Simulation summary

Ca + Ca system (two neutral atoms in free space), lowest electronic state found, relative to the separate atoms; scalar-relativistic CCSD(T) (remark: not checked against measurements); two-body interaction energy at 2.2 Å separation 4.018 eV; two-body interaction energy at 2.4 Å separation 3.102 eV; two-body interaction energy at 2.6 Å separation 2.275 eV; two-body interaction energy at 2.8 Å separation 1.676 eV; two-body interaction energy at 3 Å separation 1.002 eV
α-cristobalite SiO$_{2}$(101) with 4.9 Q³ silanols/nm², C atom (bonded to 3 H and C; one of 5 alike) of intact adsorbed Nb(OEt)5, coverage 0.61 per nm²; r2SCAN on r2SCAN+rVV10 geometries; ground-state partial charge on C from Bader analysis -0.01 e; final-state partial charge on C from Bader analysis, including the charge of the core hole -1.12 e; ΔN$_{Bader}$ of the adsorbate (core-hole state minus ground state, overestimates charge transfer) 0.05; range (max − min) of C 1s shifts over like atoms in the initial-state approximation 0.29 eV
the aqueous oxidation of the Ga-Sb bond of Ga(OH)2(H2O)-SbH2 (a cluster model of GaSb) by H2O2, 3 further explicit waters, etchant at 1 mol/L, multistep oxidation; ωB97M-V/C-PCM//B3LYP-D4 (remark: this method missed its lab check; probably too high, as this functional overestimates saddles with a long O-O bond; includes the metal's uptake of water; the metal may hold too few waters); Gibbs energy of the second transition state relative to the separated reactants (Ga-O forms, Sb-O forms, Ga-Sb breaks and O-O breaks, 25 °C) 105.6 kJ/mol
self-trapped hole center in the peroxide configuration (q = +2) in amorphous In-Ga-Zn oxide (4:1:1 cation ratio), on atoms within a few Å of an O site at the top of the valence band, originally bonded to Zn at 2.01 Å, Zn at 2.02 Å, In at 2.13 Å, In at 2.27 Å; DFT (r2SCAN) (remark: a learned potential made the glass; not checked against measurements, and a related check on crystals missed; a single hole may be bound too weakly; one site in one model); (+2/+1) thermodynamic transition level below the conduction band edge 0.78 eV; (+2/+1) thermodynamic transition level above the valence band edge 0.28 eV
non-crystalline In–Ga–Zn oxide with [In]:[Ga]:[Zn] = 2:3:1, In atom (neighbours O at 2.06, 2.09, 2.10, 2.32 and 2.41 Å; nearest metal Ga at 3.03 Å; 2.15 Å from the defect) at an O vacancy (charge +1; the missing O was bonded to 3 In; nearest metals In at 2.0 Å, In at 2.1 Å, In at 2.5 Å, Zn at 3.4 Å and Ga at 3.5 Å); LAK on r2SCAN geometries (remark: a learned potential made the glass; this form is never the stable one in HSE06); local s spin magnetization inside the PAW sphere 0.030 electrons; α minus β p-electron population in the atom's PAW sphere 0.024 electrons; atomic d spin population ρ$_{d}$ within the PAW radius 0.010 electrons
La$_{2}$Li$_{2}$Ge$_{3}$ (space group Cmcm, orthorhombic), r2SCAN structure, axes a < c < b; LAK + Boltzmann transport with a constant relaxation time (remark: the same calculation in r2SCAN missed its lab check on Hall coefficients for a constant mean free path; a component's sign depends on the scattering that is assumed; so anisotropic that a polycrystal's value can lie far from the mean); initial slope dρ_H/dB of the ordinary Hall resistivity for B ∥ a at 295 K (negative if electron-like) -0.704 ×10⁻¹⁰ m³/C; weak-field ordinary Hall coefficient at 295 K with the magnetic field along the b axis 29.6 ×10⁻¹⁰ m³/C; ordinary Hall resistivity per unit field ρ$_{H}$/B at 295 K for weak B along c (negative for electron-like conduction) 63.9 ×10⁻¹⁰ m³/C; direction-averaged ordinary low-field Hall coefficient R$_{H}$ at 295 K (negative for electrons) 30.9 ×10⁻¹⁰ m³/C
amorphous Si$_{3}$N$_{4}$ slab bearing 4.3 NH$_{2}$ and 4.3 NH per square nanometer of surface, etch step (*N)2(*NH)SiF + HF(g) → (*N)2SiF2 + *NH2 (HF breaking the Si-N back bond (to *NH), with a neighbouring group of the surface as the proton's relay), at the Si that starts bonded to F at 1.61, N at 1.70, N at 1.78 and N at 1.82 Å, whose 1.70 Å bond breaks, 1.16 nm² cell; rev-vdW-DF2//r2SCAN+rVV10 (remark: not checked against measurements; one patch of a glass that a learned potential made; one site of one small amorphous model; other bonds change too; the surface is metastable, as it has a lower form); reaction energy from separated reactants to product at the most favorable site found 1.08 eV
reaction CH3CH2CHC* → CH3CHCHC* + H* on Si-terminated ZrSi2(021) (axes c < a < b); rev-vdW-DF2; C–H distance in the transition state, breaking bond 1.70 Å; magnitude of the imaginary vibrational wavenumber at the saddle point, slab kept rigid 849 cm-1; transition-state net Bader charge of the adsorbate -1.72 e; ΔE$_{ZPE}$‡ for the forward reaction -0.17 eV
gas-phase reaction GaH$_{2}$(AsH$_{3}$)⁻ → GaH(AsH$_{3}$) + H⁻; ωB97M-V//ωB97X-D3(BJ) (remark: not checked against measurements); ΔE of dissociation at 0 K 2.13 eV
Mg-Si co-doped wurtzite AlN with 16.7% Mg and 16.7% Si on the cation sites, (0001) film at +3% biaxial strain, one quasi-random Al32Mg8Si8N48 cell; r2SCAN+rVV10 (remark: this method missed its lab check); in-plane optical dielectric constant (perpendicular to c) 4.33; ε∞ (E ∥ c) 4.45
zinc-blende Ge$_{0.5}$Si$_{0.5}$ (space group F$\bar{4}$3m, cubic), point defect Au$_{\mathrm{Ge}}$, ordered model, charge -1; DFT (r2SCAN) (remark: rough, as its electronic state depends on the k-points); off-centre shift of gold relative to the lattice site 0.05 Å
bcc-Ta ATGB Σ3 (77$\bar{8}$)/($\bar{1}$$\bar{1}$4) (tilt axis [1$\bar{1}$0]); PBEsol + spin-orbit coupling + Landauer transport (remark: the same calculation in r2SCAN missed its lab check); resistance-area product 0.445 fΩ m²; average electron reflection coefficient, incident from the (77$\bar{8}$) grain 43.6 %; average electron reflection coefficient, incident from the ($\bar{1}$$\bar{1}$4) grain 44.7 %; conductance per area from the Landauer formula 0.9914 ×10¹⁵ S/m²